Computed values

Formula & Space group & Case & Method & Lowest q = 0 optical phonon frequency ν$_{opt}$ (minus sign if imaginary) [cm⁻¹] \\
\hline
B$_{2}$AsSb & P$\bar{4}$m2, tetragonal & ε$_{biax}$ = +1% in the (001) plane & PBE & 156.0 \\
GeNBr & - & sheet, on the lattice of TiNBr & PET-OMat-S (machine-learned potential) & 23.12 \\
WNbS$_{4}$ & - & 2D sheet, biaxial strain ε$_{∥}$ = -1.5% & PET-OMat-S (machine-learned potential) & 130.7 \\
wurtzite CdO & - & - & PBE & 56.82 \\
BiK$_{4}$PO$_{5}$ & Amm2, orthorhombic & - & MACE-MPA-0 (machine-learned potential) & -55.41 \\
W$_{2}$MoSe$_{9}$ & Cmmm, orthorhombic & - & PBEsol & -98.14 \\
ScInGa2N4 & Pm & +4.5% uniaxial strain along [100], other dimensions held & PBE & 100.8 \\
L10 FePt & P4/mmm & - & optB88-vdW & 153.2 \\
Mo$_{2}$W$_{2}$S$_{3}$Se$_{5}$ & P3m1, trigonal & at a pressure of 2 GPa & PBE+D3(BJ) & 23.14 \\
K$_{4}$SbVO$_{6}$ & P3, trigonal & - & MACE-MPA-0 (machine-learned potential) & -138.8 \\
GaHf$_{4}$N$_{3}$ & P6$_{3}$/mmc, hexagonal & - & PET-OMat-S (machine-learned potential) & 36.78 \\
Pd$_{2}$Co$_{5}$ & C2/m, monoclinic & - & EAM (force field) & 94.32 \\